{"compound": "amorphous In-Ga-Zn oxide (In:Ga:Zn = 5:1:3)", "system": "O atom (bonded to 2 In and 2 Zn; 2.84 Å from the defect) at an O vacancy with one H 2.5 Å away (charge -1; as H on metal; the missing O was bonded to 3 In and 1 Zn; the metals nearest to the vacant site are In at 1.6 Å, In at 1.8 Å, Zn at 2.7 Å, In at 2.7 Å and In at 3.3 Å)", "method": "LAK on r2SCAN geometries", "remark": "such values missed their lab check; a learned potential made the glass; metals trap two of the electrons, and in HSE06 such forms are almost never as stable as charge +1", "nuclear quadrupole coupling constant C_Q of ¹⁷O [MHz]": 2.14}
{"compound": "free-standing (101)-cut membrane of rutile-structured SnO2 (P42/mnm) comprising 3 cationic layers", "system": "unpassivated", "method": "r2SCAN+rVV10", "remark": "not checked against measurements", "average surface M–O_2c bond length [angstrom]": 1.99, "average q_Bader of surface O bound to 2 cations [e]": -1.20, "average surface M–O_3c bond length [angstrom]": 2.13, "average q_Bader of surface O bound to 3 cations [e]": -1.26}